Computed values

With r2SCAN, we obtain for Cu$_{2}$SrO$_{3}$ (space group #65) (600 K) a median group velocity of heat-carrying phonons along the direction of lowest thermal conductivity of 1.9 km s⁻¹ and a median phonon lifetime (heat-carrying modes, minimum-κ direction) of 3.0 ps. Calculations on AuSbO3 (space group C2/m) (at 300 K) with r2SCAN yield a v$_{median}$ of heat carriers along the axis of largest κ of 2.0 km s⁻¹ and a median phonon scattering time for heat-carrying modes in the direction of best heat conduction of 33 ps. With r²SCAN+rVV10, we obtain for Si$_{2}$Te (space group #63) (300 K) a median group velocity of heat-carrying phonons along the direction of lowest thermal conductivity of 1.1 km s⁻¹ and a median phonon lifetime (heat-carrying modes, minimum-κ direction) of 40 ps. With r2SCAN, we obtain for LuNaS$_{2}$ (space group #166) (600 K) a v$_{median}$ of heat carriers along the axis of largest κ of 1.6 km s⁻¹ and a median phonon scattering time for heat-carrying modes in the direction of best heat conduction of 4.3 ps.